First-principles data

We ran harmonic transition-state theory on r2SCAN+rVV10//rev-vdW-DF2 on the reaction AlH(CH3)2Cl* + ScCl2* → AlH(CH3)Cl* + Sc(CH3)Cl2* on Al/Sc-terminated Al3Sc(111) (remark: the same calculation in rev-vdW-DF2 missed its lab check on barriers; the saddle is only one stage's, and another may be higher; the barrier may be too low, as DFT didn't follow the whole path; DFT didn't follow the whole path) and found that its log10 of the forward rate constant in s⁻¹ at 200 °C, per site at unit coverages is 7.6, its log10 of the forward rate constant in s⁻¹ at 300 °C, per site at unit coverages is 8.3, its log10 of the forward rate constant in s⁻¹ at 400 °C, per site at unit coverages is 8.8 and its log₁₀(k_−1/s⁻¹), reverse step, per site with θ = 1 for each reacting adsorbate, T = 300 °C is 7.6.
We ran harmonic transition-state theory on r2SCAN+rVV10//rev-vdW-DF2 on Rh(CH<sub>3</sub>C(O)CHC(CH<sub>2</sub>)O)(CO)<sub>2</sub>(a) → Rh(CO)<sub>2</sub>(a) + CH<sub>3</sub>C(O)CHC(CH<sub>2</sub>)O(a) on rhodium (211) (remark: the same calculation in rev-vdW-DF2 missed its lab check on barriers; an earlier saddle may be higher; the slab's lower magnetic state isn't used) and found that its log10 of the forward rate coefficient in s⁻¹ at 200 °C is 5.0, its log10 of the forward rate coefficient in s⁻¹ at 300 °C is 6.2, its log10 of the forward rate coefficient in s⁻¹ at 400 °C is 7.1 and its log₁₀(k_−1/s⁻¹), reverse step, per site with θ = 1 for each reacting adsorbate, T = 300 °C is 4.5.
We ran harmonic transition-state theory on RPBE//rev-vdW-DF2 on the elementary step NH(ads) + O(ads) → OH(ads) + N(ads) on W(110) and found that its log10 of the forward rate constant in s⁻¹ at 200 °C, per site at unit coverages is -3.5, its log10 of the forward rate constant in s⁻¹ at 300 °C, per site at unit coverages is -0.6, its log10 of the forward rate constant in s⁻¹ at 400 °C, per site at unit coverages is 1.4 and its log₁₀(k_−1/s⁻¹), reverse step, per site with θ = 1 for each reacting adsorbate, T = 300 °C is 8.3.
We ran harmonic transition-state theory on rev-vdW-DF2 on SiH<sub>2</sub>OH* dissociation to SiHOH* + H* at the (321) surface of molybdenum (remark: this method missed its lab check on barriers) and found that its log10 of the forward rate coefficient in s⁻¹ at 200 °C is 12.9, its log10 of the forward rate coefficient in s⁻¹ at 300 °C is 13.0, its log10 of the forward rate coefficient in s⁻¹ at 400 °C is 13.0 and its log₁₀(k_−1/s⁻¹), reverse step, per site with θ = 1 for each reacting adsorbate, T = 300 °C is 9.0.
When CH<sub>2</sub>CH(CH)O* → CH<sub>2</sub>CHO* + CH* on Ir(111) is calculated with harmonic transition-state theory on optB88-vdW//rev-vdW-DF2 (remark: the same calculation in rev-vdW-DF2 missed its lab check on barriers), the log10 of the forward rate coefficient in s⁻¹ at 200 °C is 8.8, the log10 of the forward rate coefficient in s⁻¹ at 300 °C is 9.5, the log10 of the forward rate coefficient in s⁻¹ at 400 °C is 10.1 and the log₁₀(k_−1/s⁻¹), reverse step, per site with θ = 1 for each reacting adsorbate, T = 300 °C is -0.4.
We ran harmonic transition-state theory on r2SCAN+rVV10//rev-vdW-DF2 on the Al(CH<sub>3</sub>)<sub>2</sub>Cl<sub>2</sub>* → Al(CH<sub>3</sub>)Cl<sub>2</sub>* + CH<sub>3</sub>* step on the Al-terminated (110) facet of γ-TiAl (remark: the same calculation in rev-vdW-DF2 missed its lab check on barriers; no saddle was found on the path; the slab's lower magnetic state isn't used) and found that its log10 of the forward rate coefficient in s⁻¹ at 200 °C is 7.9, its log10 of the forward rate coefficient in s⁻¹ at 300 °C is 8.5, its log10 of the forward rate coefficient in s⁻¹ at 400 °C is 9.0 and its log₁₀(k_−1/s⁻¹), reverse step, per site with θ = 1 for each reacting adsorbate, T = 300 °C is 6.0.
We ran harmonic transition-state theory on RPBE//rev-vdW-DF2 on the reaction TaCp(CO)2* → TaCp(CO)* + CO* on Al-terminated Al3Ta(110) and found that its log10 of the forward rate coefficient in s⁻¹ at 200 °C is 5.3, its log10 of the forward rate coefficient in s⁻¹ at 300 °C is 6.6, its log10 of the forward rate coefficient in s⁻¹ at 400 °C is 7.6 and its log₁₀(k_−1/s⁻¹), reverse step, per site with θ = 1 for each reacting adsorbate, T = 300 °C is 8.7.
We ran harmonic transition-state theory on rev-vdW-DF2 on the reaction cyclo[CH(SiCl2)CHCHCHCH]* → (Cp)* + SiCl2* on Ni/Si-terminated NiSi(010) (axes b < a < c) (remark: this method missed its lab check on barriers) and found that its log10 of the forward rate coefficient in s⁻¹ at 200 °C is 3.1, its log10 of the forward rate coefficient in s⁻¹ at 300 °C is 4.8, its log10 of the forward rate coefficient in s⁻¹ at 400 °C is 6.0 and its log₁₀(k_−1/s⁻¹), reverse step, per site with θ = 1 for each reacting adsorbate, T = 300 °C is 3.4.